Simulation summary

Within r2SCAN molecular dynamics, the recoil ejection of Si2Br5 from the surface of p(2×2)-reconstructed Si(100) slab (initially adsorbate-free, tilted dimers) with Br added at a surface density of 13.5 nm⁻² (kick along the outward normal to the group Si2Br5 as a whole, which has 1 Si-Si bond to the surface and whose Si lies 3.48 Å below the highest atom, 1.18 nm² cell at 0 K, one trajectory after a recoil of 1.925 eV) (remark: may be off, as the trajectory didn't conserve energy well) is found to have a kinetic energy of the Si2Br5 along the normal (at 59.45 fs) of 1.42 eV, a kinetic energy of the Si2Br5 along the normal (at 138.94 fs) of 0.57 eV, a kinetic energy of the Si2Br5 along the normal (at 365.5 fs) of 0.04 eV, a kinetic energy of the Si2Br5 along the normal (at 683.47 fs) of 0.07 eV, a kinetic energy of the Si2Br5 along the normal (at 961.7 fs) of 0.08 eV and a kinetic energy of the Si2Br5 along the normal (at 1231.97 fs) of 0.07 eV.